First-principles data

When a nitrogen interstitial defect (Nᵢ) in 3C-SiC (space group #216) (3C polytype, charge +2, spin 1/2, about C2v symmetry, nucleus: C with 4 Si at 1.84 to 1.90 Å, 3.66 Å from the atom with the most spin, mean of 4 alike) is calculated with r2SCAN on HSE06 geometries, the N↑ − N↓ in the atom's Voronoi cell is 0.024 electrons.